DFT results

HSE06 run on CaV2O5 in Pmmn, Sb substituting for Ca, 1 in 4 (remark: doubtful: the run may have ended in a false, metastable or unconverged electronic or spin state) finished: theoretical widest gap near the Fermi level = 2.420 eV, theoretical gap between filled and empty levels = 0.000 eV, net spin moment of the cell = 0.000 μB
r2SCAN run on Sc3MoN4 in P2/c finished: energy of formation = -1.8 eV per atom